Simulation summary

CHCNH adsorbed on Co/Si-terminated CoSi2(110) | rev-vdW-DF2 | net Bader charge on the adsorbate -1.31 e | work function change on adsorption (one adsorbate per 1.21 nm²) -0.53 eV | highest harmonic wavenumber of the adsorbate 3348 cm-1
interfacial diffusion of Pt along the Ti-terminated Ir(111)–TiN(111) coincidence boundary, matched at 16:13 surface cells, rotated by 13.9°, TiN strained by 0.8% and 0.8% | r²SCAN (remark: this method missed its lab check; an idealized interface; metastable, as the host can rebuild around the defect) | energy of the pair of substitutional Pt and a vacancy on Ir sites above the most stable state of Pt there 1.21 eV
bare β-Ga2O3(010), surface Ga atom (bonded to 5 O, and to O of the adsorbate; 1.6 Å below the adsorbate-free surface's top heavy atom) beside intact adsorbed acetic acid, coverage 0.73 per nm² | HSE06 ΔSCF on r2SCAN+rVV10 geometries (remark: its lab check passed, but had no case like this; the surface is metastable, as it has a lower form; at best metastable, as a reacted form is lower; a bond of the surface opens) | core-level Ga 2p3/2 binding-energy shift (relative to the substrate's own line) 0.05 eV
vanadium nitride VN (space group P-6m2), Nb_V, rich limits set by the pure elements or spontaneous vacancies, ignoring other compounds | RPBE on r2SCAN geometries (remark: not checked against measurements) | solution energy (V-rich, Nb from bulk Nb) 0.56 eV | solution energy (N-rich, Nb from bulk Nb) -1.39 eV
dissociation of adsorbed CH3CH2OH into adsorbed CH3CHOH and H on CH2CHCH2-precovered Ru(0001) (2.9 CH2CHCH2 per nm²), 1.02 nm² cell | harmonic transition-state theory on r2SCAN+rVV10//rev-vdW-DF2 (remark: the same calculation in rev-vdW-DF2 missed its lab check on clean surfaces' barriers; any barrier to entering the layer is left out) | log10 of the reaction probability per collision from the gas (300 °C, if the layer doesn't block it) -4.0
ordered In0.125Al0.875N (space group Cm), Li_In, an ordered alloy, with the pure elements as reservoirs | HSE06 (remark: not checked against measurements) | formation energy with Fermi level at valence band top (charge -2) 5.56 eV
adsorbed WCl5 on bare Ti(0001), coverage 0.84 per nm², reacted: split into WCl4 (on Ti) and Cl (on Ti), 1 W-Cl bond opened | rev-vdW-DF2 (remark: the same calculation in r2SCAN+rVV10 missed its lab check; the program warned about an electronic state; other products may be lower) | reactive adsorption energy from the gas (negative if exothermic) -9.76 eV
amorphous SiO2 on an amorphous InGaZnO4 substrate, Si atom (bonded to 3 O at 1.56 to 1.59 Å; 4.1 Å from the defect's centre; 0.6 Å into the amorphous SiO2 from the interface) at an O vacancy with added S (charge +6; 2.8 Å into the amorphous InGaZnO4 from the interface) in a stack | PBEsol ΔSCF on HSE06 geometries (remark: atoms' shifts narrowly missed their lab check; one small model of the interface; includes a wider rearrangement of the stack; an unsure alignment; atoms move off their sites; the passivant doesn't stay bonded at the defect; the frozen core made Si's shifts 12% too large in test molecules) | core-level Si 2p binding-energy shift (relative to the mean line inside the amorphous SiO2 without the defect) 1.04 eV | initial-state part of the Si 2p shift (relative to the mean line inside the amorphous SiO2 without the defect) 1.58 eV | final-state (screening) part of the Si 2p shift (relative to the mean line inside the amorphous SiO2 without the defect) -0.54 eV
a-La2Si2O7, reaction La-O + CH3OH → La-OCH3 + H-O of one molecule with one La-O bond, at one 2.36 Å bond picked for a low transition state, with the attacked La bonded to 6 O, and the leaving O to 1 Si and 2 La at angles of 101° and 165° to the bond, at the transition state | r2SCAN+rVV10 (remark: a learned potential made the glass; other bonds change too) | imaginary wavenumber with the rest of the glass held still 77 cm-1 | distance from the attacked La to the leaving O 2.81 Å | distance from the attacked La to the molecule's O 2.43 Å | distance from the molecule's O to the transferred H 1.10 Å | distance from the leaving O to the transferred H 1.35 Å
chlorine-terminated Si(110) surface, neutral Pb atom on Si's site, 1.25 nm² cell | RPBE//r2SCAN+rVV10 (remark: r2SCAN+rVV10 missed its lab check; includes the strain of a crowded layer) | segregation energy from the sixth atomic layer to the top atomic layer (negative if favourable) 0.17 eV | segregation energy from the sixth atomic layer to the second atomic layer (negative if favourable) -0.10 eV | segregation energy from the sixth atomic layer to the third atomic layer (negative if favourable) -0.06 eV | segregation energy from the sixth atomic layer to the fourth atomic layer (negative if favourable) -0.04 eV
a-In–Ga–Zn–O with cation ratio In:Ga:Zn = 1:3:6, O atom (bonded to 1 Ga and 2 Zn; 1.95 Å from the defect) at an O vacancy (charge +2; the missing O was bonded to 1 Ga and 3 Zn; nearest metals Zn at 1.7 Å, Ga at 2.3 Å, Ga at 2.6 Å, Zn at 2.8 Å and Zn at 2.8 Å) | LAK on r2SCAN geometries (remark: such values missed their lab check; a learned potential made the glass; includes a lasting rearrangement of the glass) | quadrupole coupling C_Q of ¹⁷O 4.53 MHz
bare (111)-oriented silver surface, ordered monolayer of the phosphonic acid C11H25O4P (R-PO(OH)2 → RPO3H* + ½ H2, R = 11-hydroxyundecyl), 3.47 molecules per nm², 1 per cell | rev-vdW-DF2 (remark: this kind of calculation missed its lab check; such changes were mostly too negative) | change in work function on coating -0.09 eV